First-principles data

[SCAN] ScTiHf2Pd12 [I4/mmm] (remark: doubtful: it includes the strain energy of another functional's geometry): excess enthalpy over a mechanical mixture of P4/mmm ScHfPd6 and P4/mmm TiHfPd6 = -12.02 meV/atom